Ba2SbBr [P4/mmm] was studied in GGA-PBEsol, where its formation energy from the elements equals -1.55 eV per atom. HfCuSn [P-6m2] was studied in r²SCAN, where its ρλ along the c-axis equals 28.64 10⁻¹⁶ Ω m². V2MoTi [Immm] was studied in PET-OMat-S (machine-learned potential), where its highest Gamma-point phonon wavenumber of the calculated cell equals 259.0 cm⁻¹. Within rVV10, ordered WSe0.5S0.5Te [Pm] is found to have a harmonic average of the effective mass of holes over crystal directions of 0.802 mₑ, a shear modulus (VRH average) of 29.69 GPa, a Hill Young's modulus EH of 73.47 GPa, a highest Gamma-point phonon wavenumber of the calculated cell of 353.3 cm⁻¹, a WSTe–WSeTe mixing energy (R3m endmembers as reference) of -2.752 meV per atom and a VRH Poisson's ratio of 0.237.